DFT results

Ba₄I₄Rh [C2/m] | r2SCAN+rVV10 | CIE L* 54 | a* value 2 | CIELAB b* 6 | CIELAB chroma 6
La₄Mn₃O₁₂Ti [P1̄] | r2SCAN+U | density-of-states mass of conduction electrons 0.96 m_e | conduction band effective density of states Nc at 300 K 2.4e+19 cm⁻³ | E(next same-spin CB) − E(lowest CB) 0.99 eV | opposite-spin CB edge relative to the overall CB minimum 1.34 eV | hole mass 1.3 m_e | hole density-of-states effective mass 1.6 m_e
BaRb₂SnTe₄ [I4̄2m] | r2SCAN+rVV10 | Bader partial charge averaged over Rb sites 0.77 e | Bader partial charge averaged over Ba sites 1.42 e | Bader partial charge averaged over Sn sites 0.76 e | Bader partial charge averaged over Te sites -0.93 e
MgZr6Sb2 [P-62m] | DFT-r2SCAN | shortest Mg–Zr distance 2.76 Å | shortest Zr–Sb distance 2.96 Å